Computed values

1. Zn diffusion along the (10-12)[1-210] symmetric tilt grain boundary in hcp Ru: r2SCAN meta-GGA (remark: this method missed its lab check) activation energy for diffusion along [1-210] (including any defect formation energy) 3.51 eV, activation energy for diffusion along [10-1-1] (including any defect formation energy) 3.87 eV
2. diffusion of aluminum atoms through the body-centred cubic molybdenum lattice: r2SCAN meta-GGA (remark: this method missed its lab check) Qd, including any defect formation 4.45 eV